[r2SCAN+rVV10] perovskite-structured LaScO3, (110) film at +2% biaxial strain, space group Pnma, pseudocubic axes a ≤ b (remark: not checked against measurements): cell length a = 4.040 Å, lattice parameter b = 4.040 Å, lattice constant c = 4.122 Å, V/Z = 67.21 Å3, mean octahedron–anion–octahedron bond angle = 148.4 deg, maximum absolute deviation of the lattice angles α, β, γ from 90° = 2.4 deg
[PBEsol on rescaled r2SCAN geometries] Al [Fm-3m], free-standing 2.66 nm diameter [110] nanowire, 99 atoms per repeat (remark: not checked against measurements): E − E_bulk per atom at 0 K = 0.165 eV/atom, energy relative to bulk, normalised to the nominal surface area (T = 0 K) = 1.09 J/m2
[PBE0-D3(BJ)] gas-phase reaction SOCl2 → SCl2 + O (remark: not checked against measurements): bond-breaking enthalpy at 298 K = 428.4 kJ mol⁻¹, ΔrS(298 K, 1 bar) = 135 J/(mol K)
[HSE06 ΔSCF on r2SCAN+rVV10 geometries] Si(100)-2×1 surface saturated with H–Si–Si–OH dimers, all oriented the same way within a row, N atom (in C12H33HfN4; bonded to 2 C and Hf; accepting an H bond from O; one of 3 alike) of reacted Hf(NEtMe)4 (turned into C12H33HfN4 (with H from the slab, on O)), coverage 0.42 per nm² (remark: not checked against measurements; other products may be lower): N 1s core-level shift relative to N bonded to 2 C and one Hf in gas-phase Hf(NEtMe)4 = -0.69 eV
[B2GP-PLYP-D3(BJ)//ωB97X-D3(BJ)] the gas-phase dissociative ionization e⁻ + MoCl3Br → MoCl2Br + Cl⁺ + 2 e⁻ (remark: not checked against measurements): thermochemical reaction threshold ΔE(0 K) = 16.41 eV
[PBEsol ΔSCF on r2SCAN+rVV10 geometries] Ru(0001) with one hcp-bound O atom per four top-layer Ru atoms (2×2 periodicity), surface Ru atom (bonded to H and 9 Ru, and to Ge of the adsorbate; 1.2 Å below the adsorbate-free surface's top heavy atom) beside reacted GeH4 (split into GeH3 (on Ru) and H (on Ru)), coverage 0.99 per nm² (remark: its lab check passed, but had no case like this; other products may be lower): Ru 3d5/2 binding energy (referenced to the Fermi level, calibrated to one measured line) = 279.68 eV, Ru 3d5/2 binding energy shift relative to the substrate peak = -0.31 eV
[ωB97M-V//ωB97X-D3(BJ)] electron-impact fragmentation of TaO2Cl gas into the cation TaOCl⁺ and the atomic anion O⁻ (remark: not checked against measurements): thermochemical reaction threshold ΔE(0 K) = 13.36 eV
[scalar-relativistic r2SCAN] mercury–lead neutral-atom pair in isolation, lowest electronic state found, classical scattering by the repulsive part of the potential, Pb striking Hg at rest, by laboratory energy (remark: not checked against measurements): elastic stopping cross section at 203 eV = 642 eV Å², elastic stopping cross section at 610 eV = 1290 eV Å², elastic stopping cross section at 2033 eV = 2520 eV Å², elastic stopping cross section at 6099 eV = 4350 eV Å²
[optB88-vdW//rev-vdW-DF2] the reaction H2* + O* → OH* + H* on Mo/N-terminated β-Mo2N(001) (remark: the same calculation in rev-vdW-DF2 missed its lab check): ΔE‡ from the separately adsorbed reactants = 0.57 eV
[PBE0-D3(BJ)/SMD//B3LYP-D4 with no outer waters] conversion of singlet octahedral [InF(OH)(H2O)4]⁺ to singlet trigonal bipyramidal [InF(OH)(H2O)3]⁺ in aqueous solution, balanced by liquid water (remark: not checked against measurements): Gibbs energy change under standard-state conditions at 25 °C = 10.3 kJ mol⁻¹
[RPBE at r2SCAN's lattice] α-quartz O2Si [P3_221], Cu(i)–Al(Si), charge 0, C1 symmetry: average distance between the defect Al atom and 2 neighboring O atoms = 1.717 Å
[scalar-relativistic PBE0] hydrogen–argon neutral-atom pair in isolation, lowest electronic state found, relative to the separate atoms (remark: not checked against measurements): two-body interaction energy at 2 Å separation = 0.389 eV, two-body interaction energy at 2.2 Å separation = 0.217 eV, two-body interaction energy at 2.4 Å separation = 0.118 eV, two-body interaction energy at 2.6 Å separation = 0.063 eV
[r2SCAN ΔSCF] GaN, N(i)–Ge(Ga), charge 0, atom: N with 1 Ge at 1.90 Å and 3 Ga at 1.98 to 1.99 Å, 1.9 Å from the defect (remark: such values missed their lab check): N 1s core-level binding energy shift from the defect-free crystal = 0.48 eV, initial-state component of the nitrogen 1s XPS chemical shift, referenced to the defect-free host = 0.56 eV, final-state contribution to the N 1s core-level shift relative to the perfect crystal = -0.08 eV
[r2SCAN-D4//ωB97X-D3(BJ)] the gas-phase ion-pair formation e⁻ + CH2FO → CH2F⁺ + O⁻ + e⁻, parent molecule: fluoromethoxy radical (remark: not checked against measurements): thermochemical reaction threshold ΔE(0 K) = 12.23 eV
[RPBE + transition-state theory with a kT/h prefactor] Si•(O₂Si) dangling bond near the Si(001)/SiO2 boundary in interface model 2, 0.9 Å into the amorphous SiO2 from interface 1, total charge 0, reaction: Si-H + HCl → Si-Cl + H2 (remark: one path at one site in one model; not checked against measurements): base-10 logarithm of the zero-point-corrected forward rate in s⁻¹ at 125 °C = -4.4, base-10 logarithm of the zero-point-corrected forward rate in s⁻¹ at 400 °C = 2.9, log10 k_r (s⁻¹, ZPE-corrected, T = 125 °C) = -2.3, log10 k_r (s⁻¹, ZPE-corrected, T = 400 °C) = 4.2
[r2SCAN meta-GGA] single interstitial K atom in a-CaMgSi2O6, charge +1, mean over cells' lowest sites (remark: a learned potential made the glass): Bader charge of K = 0.84 e, net spin moment = 0 μB
[rev-vdW-DF2] Cp adsorbed on Mo(110) (remark: this method missed its lab check): formation energy referenced to gas-phase CH4 and H2 = 3.50 eV
[r2SCAN meta-GGA] low-density amorphous structure of InGaZnO4 at 5.53 grams per cubic centimetre, O atom (bonded to 1 Ga and 2 Zn; to 1 Ga and 3 Zn without the defect; 2.85 Å from the defect) at an O vacancy (charge 0; the missing O was bonded to 1 Ga and 3 Zn; nearest metals Zn at 1.7 Å, Ga at 1.8 Å, Zn at 2.2 Å, Zn at 3.3 Å and Zn at 3.5 Å) (remark: not checked against measurements; a learned potential made the glass; with the core hole its sign may differ): initial-state O 1s core-level binding energy shift relative to the O average in the defect-free film = -0.75 eV, initial-state oxygen 1s core-electron binding energy minus that of the same atom without the defect = -0.03 eV
[r2SCAN+rVV10] pseudomorphic Co on bare MgO(100), 1 monolayer: electron work function = 4.73 eV, d_min(first layer–O_sub) = 2.15 Å, first-layer Bader charge per atom = -0.06 e, surface-layer spin moment per atom, magnitude, from Hirshfeld analysis = 2.14 μB, d-band center of the top layer relative to the Fermi level = -1.04 eV
[r2SCAN ΔSCF on r2SCAN+rVV10 geometries] surface-hydroxylated m-HfO2(-111) (2.3 OH_t and 2.3 OH_br per nm²), O atom (in C9H17HfN2O3; bonded to 2 O) of the adsorbed product of the step O-Hf(C5H5)(NMe2)2* + O3 → O-Hf(NMe2)2(C5H5O3)* (earlier: HfCp(NMe2)3 binds at O-H and loses NMe2 as HNMe2), coverage 0.76 per nm² (remark: not checked against measurements; the product may have lower forms; less sure, as electrons probably drifted into a level that the hole pulls down): core-level O 1s binding-energy shift (relative to O bonded to 2 O in gaseous O3) = -7.77 eV, final-state (screening) part of the O 1s shift (relative to O bonded to 2 O in gaseous O3) = -2.57 eV
[optB88-vdW//rev-vdW-DF2] surface reaction Ti(CH3)Cl3* + AlH2* → Ti(CH3)Cl2* + AlH2Cl* on the Al-terminated γ-TiAl(110) surface (remark: the same calculation in rev-vdW-DF2 missed its lab check): ΔE‡ from the separately adsorbed reactants = 0.39 eV
[HSE06 on r2SCAN geometries] cubic BN [F-43m], Sn_B at the (111) intrinsic stacking fault, charge +1 (remark: not checked against measurements): dopant segregation energy at the site closest to the fault plane, taken from the side of the polar fault with the lower dopant energy, negative values meaning segregation is favored = -0.472 eV
[binary-encounter-Bethe (BEB) theory on Hartree-Fock orbitals with an ωB97M-V threshold] gaseous AlOCl, name: chlorooxoaluminium (remark: not checked against measurements): maximum of the total ionization cross section σ_ion(E) for electron collisions = 7.52 Å², electron impact energy at maximum σ_ion = 73 eV
[DFT (PBEsol)] tetragonal MoSi2, Li(Mo) defect (remark: not checked against measurements): trace of the relaxation volume tensor = 1.0 Å3, biaxial strain coefficient of the formation energy, (001) plane, tensile strain positive = -20 meV/%, dE_f/dε (uniaxial stress ∥ [100], tensile ε > 0) = -8 meV/%